When the CH$_{2}$CCCHCHC + O → CHCCCHCHC + OH reaction with all species adsorbed on Ir(211) is calculated with r²SCAN+rVV10//rev-vdW-DF2 (remark: the same calculation in rev-vdW-DF2 missed its lab check), the activation barrier from the separately adsorbed reactants is 2.10 eV.